1. C$_{16}$H$_{10}$O$_{2}$S [P-1, No. 2]: r²SCAN+rVV10 n-type DOS effective mass 15 m0, conduction band effective density of states N$_{c}$ at 300 K 1.4e+21 cm⁻³, energy separation to the next conduction band 0.04 eV, hole effective mass m$_{h}$* 6.4 m0, DOS effective mass m*$_{DOS}$ (holes) 7.8 m0, 300 K effective density of valence-band states N$_{V}$ 5.5e+20 cm⁻³
2. DyMoO$_{4}$Cl [C2/m, No. 12]: r²SCAN n-type DOS effective mass 1.5 m0, conduction band effective density of states N$_{c}$ at 300 K 4.6e+19 cm⁻³, energy separation to the next conduction band 0.35 eV, hole effective mass m$_{h}$* 1.7 m0, DOS effective mass m*$_{DOS}$ (holes) 9.6 m0, 300 K effective density of valence-band states N$_{V}$ 7.5e+20 cm⁻³
3. Bi3SbS6 [Cmc21]: r²SCAN+rVV10 n-type DOS effective mass 2.0 m0, conduction band effective density of states N$_{c}$ at 300 K 7.2e+19 cm⁻³, energy separation to the next conduction band 0.00 eV, hole effective mass m$_{h}$* 1.3 m0, DOS effective mass m*$_{DOS}$ (holes) 2.4 m0, 300 K effective density of valence-band states N$_{V}$ 9.1e+19 cm⁻³
4. Rb$_{2}$GdScS$_{4}$ [P-3m1, No. 164]: r²SCAN+rVV10 n-type DOS effective mass 1.8 m0, conduction band effective density of states N$_{c}$ at 300 K 5.9e+19 cm⁻³, gap to the next-higher conduction band in the same spin channel 0.01 eV, hole effective mass m$_{h}$* 1.1 m0, DOS effective mass m*$_{DOS}$ (holes) 3.3 m0, 300 K effective density of valence-band states N$_{V}$ 1.5e+20 cm⁻³
5. K$_{2}$NaVBr$_{6}$ [Fm-3m, No. 225]: r²SCAN+U+rVV10 n-type DOS effective mass 5.9 m0, conduction band effective density of states N$_{c}$ at 300 K 3.6e+20 cm⁻³, gap to the next-higher conduction band in the same spin channel 1.15 eV, hole effective mass m$_{h}$* 7.5 m0, DOS effective mass m*$_{DOS}$ (holes) 8.4 m0, 300 K effective density of valence-band states N$_{V}$ 6.1e+20 cm⁻³
6. thallium cerium fluoride Tl3CeF7 [Cm]: r²SCAN n-type DOS effective mass 42 m0, conduction band effective density of states N$_{c}$ at 300 K 6.8e+21 cm⁻³, energy separation to the next conduction band 0.10 eV, hole effective mass m$_{h}$* 3.6 m0, DOS effective mass m*$_{DOS}$ (holes) 6.9 m0, 300 K effective density of valence-band states N$_{V}$ 4.5e+20 cm⁻³
7. LiCN [Pnma, No. 62]: r²SCAN n-type DOS effective mass 1.3 m0, conduction band effective density of states N$_{c}$ at 300 K 3.8e+19 cm⁻³, energy separation to the next conduction band 0.80 eV, hole effective mass m$_{h}$* 8.8 m0, DOS effective mass m*$_{DOS}$ (holes) 19 m0, 300 K effective density of valence-band states N$_{V}$ 2e+21 cm⁻³
8. K2NaHoCl6 [P21/c]: r²SCAN+rVV10 n-type DOS effective mass 11 m0, conduction band effective density of states N$_{c}$ at 300 K 8.9e+20 cm⁻³, energy separation to the next conduction band 0.00 eV, hole effective mass m$_{h}$* 17 m0, DOS effective mass m*$_{DOS}$ (holes) 19 m0, 300 K effective density of valence-band states N$_{V}$ 2.2e+21 cm⁻³
9. C$_{16}$H$_{15}$N$_{5}$O [P-1, No. 2]: r²SCAN+rVV10 n-type DOS effective mass 10 m0, conduction band effective density of states N$_{c}$ at 300 K 8e+20 cm⁻³, energy separation to the next conduction band 0.04 eV, DOS effective mass m*$_{DOS}$ (holes) 18 m0, 300 K effective density of valence-band states N$_{V}$ 1.9e+21 cm⁻³, splitting of the top two valence bands 0.02 eV
10. PrCuSe$_{2}$ [P2$_{1}$/c, No. 14]: r²SCAN n-type DOS effective mass 0.40 m0, conduction band effective density of states N$_{c}$ at 300 K 6.4e+18 cm⁻³, energy separation to the next conduction band 0.91 eV, hole effective mass m$_{h}$* 0.58 m0, DOS effective mass m*$_{DOS}$ (holes) 0.78 m0, 300 K effective density of valence-band states N$_{V}$ 1.7e+19 cm⁻³
11. RhTeBr [P3m1, No. 156]: r²SCAN+rVV10 n-type DOS effective mass 1.6 m0, conduction band effective density of states N$_{c}$ at 300 K 5.2e+19 cm⁻³, energy separation to the next conduction band 0.43 eV, hole effective mass m$_{h}$* 1.5 m0, DOS effective mass m*$_{DOS}$ (holes) 5.0 m0, 300 K effective density of valence-band states N$_{V}$ 2.8e+20 cm⁻³
12. Na$_{3}$HgAs [P2$_{1}$/m, No. 11]: r²SCAN+rVV10 n-type DOS effective mass 0.28 m0, conduction band effective density of states N$_{c}$ at 300 K 3.7e+18 cm⁻³, energy separation to the next conduction band 1.56 eV, hole effective mass m$_{h}$* 0.62 m0, DOS effective mass m*$_{DOS}$ (holes) 1.2 m0, 300 K effective density of valence-band states N$_{V}$ 3.4e+19 cm⁻³
13. Ruddlesden-Popper K$_{3}$Zn$_{2}$F$_{7}$: r²SCAN n-type DOS effective mass 0.51 m0, conduction band effective density of states N$_{c}$ at 300 K 9.2e+18 cm⁻³, energy separation to the next conduction band 1.50 eV, hole effective mass m$_{h}$* 1.6 m0, DOS effective mass m*$_{DOS}$ (holes) 4.2 m0, 300 K effective density of valence-band states N$_{V}$ 2.2e+20 cm⁻³
14. BaCuPuSe$_{3}$ [Cmcm, No. 63]: r²SCAN+rVV10 n-type DOS effective mass 6.2 m0, conduction band effective density of states N$_{c}$ at 300 K 3.9e+20 cm⁻³, gap to the next-higher conduction band in the same spin channel 0.02 eV, hole effective mass m$_{h}$* 0.87 m0, DOS effective mass m*$_{DOS}$ (holes) 1.5 m0, 300 K effective density of valence-band states N$_{V}$ 4.8e+19 cm⁻³
15. C13H15FN2O2 [C2/c]: r²SCAN+rVV10 n-type DOS effective mass 7.9 m0, conduction band effective density of states N$_{c}$ at 300 K 5.6e+20 cm⁻³, energy separation to the next conduction band 0.31 eV, hole effective mass m$_{h}$* 9.2 m0, DOS effective mass m*$_{DOS}$ (holes) 6.3 m0, 300 K effective density of valence-band states N$_{V}$ 3.9e+20 cm⁻³
16. NaFe$_{2}$Cl$_{8}$ [C2/m, No. 12]: r²SCAN+U+rVV10 n-type DOS effective mass 18 m0, conduction band effective density of states N$_{c}$ at 300 K 1.9e+21 cm⁻³, gap to the next-higher conduction band in the same spin channel 1.68 eV, hole effective mass m$_{h}$* 4.0 m0, DOS effective mass m*$_{DOS}$ (holes) 6.9 m0, 300 K effective density of valence-band states N$_{V}$ 4.5e+20 cm⁻³
17. CsBaScBr$_{6}$ [P-31c, No. 163]: r²SCAN+rVV10 n-type DOS effective mass 23 m0, conduction band effective density of states N$_{c}$ at 300 K 2.7e+21 cm⁻³, energy separation to the next conduction band 0.00 eV, hole effective mass m$_{h}$* 10 m0, DOS effective mass m*$_{DOS}$ (holes) 19 m0, 300 K effective density of valence-band states N$_{V}$ 2.1e+21 cm⁻³
18. Cs2Pb2Ti2O7 [P-3m1]: r²SCAN n-type DOS effective mass 1.3 m0, conduction band effective density of states N$_{c}$ at 300 K 3.7e+19 cm⁻³, energy separation to the next conduction band 0.51 eV, hole effective mass m$_{h}$* 3.1 m0, DOS effective mass m*$_{DOS}$ (holes) 2.4 m0, 300 K effective density of valence-band states N$_{V}$ 9.4e+19 cm⁻³
19. TiAuAl [F-43m, No. 216]: r²SCAN n-type DOS effective mass 1.8 m0, conduction band effective density of states N$_{c}$ at 300 K 6.2e+19 cm⁻³, energy separation to the next conduction band 0.16 eV, hole effective mass m$_{h}$* 2.1 m0, DOS effective mass m*$_{DOS}$ (holes) 11 m0, 300 K effective density of valence-band states N$_{V}$ 8.6e+20 cm⁻³
20. Li2Ca3Br8 [Cmce]: r²SCAN+rVV10 n-type DOS effective mass 1.6 m0, conduction band effective density of states N$_{c}$ at 300 K 5.2e+19 cm⁻³, energy separation to the next conduction band 0.00 eV, hole effective mass m$_{h}$* 2.1 m0, DOS effective mass m*$_{DOS}$ (holes) 4.6 m0, 300 K effective density of valence-band states N$_{V}$ 2.5e+20 cm⁻³
21. CaFeSiO$_{4}$·H$_{2}$O [Cc, No. 9]: r²SCAN+U n-type DOS effective mass 0.70 m0, conduction band effective density of states N$_{c}$ at 300 K 1.5e+19 cm⁻³, gap to the next-higher conduction band in the same spin channel 0.76 eV, DOS effective mass m*$_{DOS}$ (holes) 24 m0, 300 K effective density of valence-band states N$_{V}$ 3e+21 cm⁻³, energy offset ΔE to the next same-spin valence band 1.43 eV
22. C$_{5}$H$_{9}$NO$_{5}$Rh [P-1, No. 2]: r²SCAN+rVV10 n-type DOS effective mass 12 m0, conduction band effective density of states N$_{c}$ at 300 K 1e+21 cm⁻³, energy separation to the next conduction band 0.08 eV, DOS effective mass m*$_{DOS}$ (holes) 27 m0, 300 K effective density of valence-band states N$_{V}$ 3.5e+21 cm⁻³, splitting of the top two valence bands 0.03 eV
23. RaPb$_{4}$S$_{5}$ [Immm, No. 71]: r²SCAN+rVV10 n-type DOS effective mass 0.67 m0, conduction band effective density of states N$_{c}$ at 300 K 1.4e+19 cm⁻³, energy separation to the next conduction band 0.11 eV, hole effective mass m$_{h}$* 0.34 m0, DOS effective mass m*$_{DOS}$ (holes) 0.57 m0, 300 K effective density of valence-band states N$_{V}$ 1.1e+19 cm⁻³
24. CaTiN$_{2}$ [Pmmn, No. 59]: r²SCAN n-type DOS effective mass 1.2 m0, conduction band effective density of states N$_{c}$ at 300 K 3.1e+19 cm⁻³, energy separation to the next conduction band 1.72 eV, hole effective mass m$_{h}$* 0.65 m0, DOS effective mass m*$_{DOS}$ (holes) 0.68 m0, 300 K effective density of valence-band states N$_{V}$ 1.4e+19 cm⁻³
25. Na$_{3}$HO [P2$_{1}$/m, No. 11]: r²SCAN n-type DOS effective mass 1.0 m0, conduction band effective density of states N$_{c}$ at 300 K 2.6e+19 cm⁻³, energy separation to the next conduction band 1.21 eV, hole effective mass m$_{h}$* 2.3 m0, DOS effective mass m*$_{DOS}$ (holes) 11 m0, 300 K effective density of valence-band states N$_{V}$ 8.8e+20 cm⁻³
26. SrYNpO$_{6}$ [P-31c, No. 163]: r²SCAN n-type DOS effective mass 36 m0, conduction band effective density of states N$_{c}$ at 300 K 5.5e+21 cm⁻³, energy separation to the next conduction band 0.00 eV, hole effective mass m$_{h}$* 5.1 m0, DOS effective mass m*$_{DOS}$ (holes) 8.0 m0, 300 K effective density of valence-band states N$_{V}$ 5.7e+20 cm⁻³
27. KSrBr$_{3}$ [R-3, No. 148]: r²SCAN+rVV10 n-type DOS effective mass 0.39 m0, conduction band effective density of states N$_{c}$ at 300 K 6.1e+18 cm⁻³, energy separation to the next conduction band 1.30 eV, hole effective mass m$_{h}$* 6.2 m0, DOS effective mass m*$_{DOS}$ (holes) 4.7 m0, 300 K effective density of valence-band states N$_{V}$ 2.6e+20 cm⁻³
28. cesium mercury uranium chloride Cs2Hg2UCl6 [C2/m]: r²SCAN+rVV10 n-type DOS effective mass 9.7 m0, conduction band effective density of states N$_{c}$ at 300 K 7.6e+20 cm⁻³, gap to the next-higher conduction band in the same spin channel 0.05 eV, E$_{CBM}$(opposite spin) − E$_{CBM}$ 0.76 eV, DOS effective mass m*$_{DOS}$ (holes) 20 m0, 300 K effective density of valence-band states N$_{V}$ 2.2e+21 cm⁻³
29. Ho2O2S [P-3m1]: r²SCAN n-type DOS effective mass 1.0 m0, conduction band effective density of states N$_{c}$ at 300 K 2.7e+19 cm⁻³, energy separation to the next conduction band 2.27 eV, hole effective mass m$_{h}$* 1.1 m0, DOS effective mass m*$_{DOS}$ (holes) 2.8 m0, 300 K effective density of valence-band states N$_{V}$ 1.2e+20 cm⁻³
30. C$_{16}$H$_{14}$Cl$_{2}$N$_{2}$ [P-1, No. 2]: r²SCAN+rVV10 n-type DOS effective mass 4.5 m0, conduction band effective density of states N$_{c}$ at 300 K 2.4e+20 cm⁻³, energy separation to the next conduction band 0.02 eV, hole effective mass m$_{h}$* 12 m0, DOS effective mass m*$_{DOS}$ (holes) 12 m0, 300 K effective density of valence-band states N$_{V}$ 1.1e+21 cm⁻³
31. Ca$_{5}$(BO$_{3}$)$_{3}$F [Cm, No. 8]: r²SCAN n-type DOS effective mass 0.61 m0, conduction band effective density of states N$_{c}$ at 300 K 1.2e+19 cm⁻³, energy separation to the next conduction band 0.99 eV, hole effective mass m$_{h}$* 3.8 m0, DOS effective mass m*$_{DOS}$ (holes) 5.3 m0, 300 K effective density of valence-band states N$_{V}$ 3.1e+20 cm⁻³
32. BaSr$_{2}$CoF$_{8}$ [P2/m, No. 10]: r²SCAN+U n-type DOS effective mass 22 m0, conduction band effective density of states N$_{c}$ at 300 K 2.5e+21 cm⁻³, gap to the next-higher conduction band in the same spin channel 0.57 eV, DOS effective mass m*$_{DOS}$ (holes) 35 m0, 300 K effective density of valence-band states N$_{V}$ 5.3e+21 cm⁻³, energy offset ΔE to the next same-spin valence band 0.00 eV